Computed values

M08-HX gives rhombohedral BaRh4O8 (space group R-3m) a theoretical width of the largest electronic gap close to EF of 3.426 eV. r²SCAN-L predicts that monoclinic RbH4VO2F4 (space group C2/c) has a theoretical width of the largest electronic gap close to EF of 3.360 eV and a theoretical HOMO-LUMO gap of 0.931 eV.